[GGA-PBEsol] AlNaSe2 [C2/c], (001) plane strained biaxially by +0.8% (remark: without LO-TO splitting): maximum zone-center phonon frequency (no LO-TO splitting) = 411 cm-1
[DD-r2SCANH] CaHOF [R3m]: computed Eg = 9.6 eV